Formula  Space group  Functional  Result
Cu2CdBr4  I-4, no. 82  r²SCAN  net magnetization 0.00 μ_B/atom
La3GaBr3  Pm-3m, no. 221  isotropic Eliashberg theory in PBEsol  Tc (isotropic Migdal–Eliashberg) 0.0 K
antimony monoiodide  C2/m, no. 12  rev-vdW-DF2  crystal density 5.41 g cm⁻³; E_hull (compound itself excluded from the hull) 30 meV/atom
YSiH  Cmcm, no. 63  r²SCAN  resistivity ρ at 300 K 18.4 μΩ·cm
K2In2Al3F13  P2/m  r2SCAN+rVV10  crystal density 3.52 g cm⁻³; E_hull (compound itself excluded from the hull) 60 meV/atom; crystal binding energy relative to isolated atoms 4.81 eV/atom
Zn3SiO5  P1, no. 1  HSE06  formation energy -1.94 eV/atom
Hg3Sb2F12  C2, no. 5  HSE06  calculated smallest direct band-gap energy Eg,dir 3.04 eV
CaPtSi3  Cmmm, no. 65  r²SCAN  formation energy -0.63 eV/atom
TcOsAl2  Fm-3m, no. 225  r²SCAN  formation energy -0.37 eV/atom
CaHf2S4  C2/m, no. 12  r²SCAN  volume per atom 21.4 Å^3/atom
LiCuF4  I4/mcm, no. 140  r2SCAN+rVV10  volume per atom 10.2 Å^3/atom
Na2BeSe2  Ibam, no. 72  r2SCAN+rVV10  crystal density 3.41 g cm⁻³; E_hull (compound itself excluded from the hull) -21 meV/atom; crystal binding energy relative to isolated atoms 3.46 eV/atom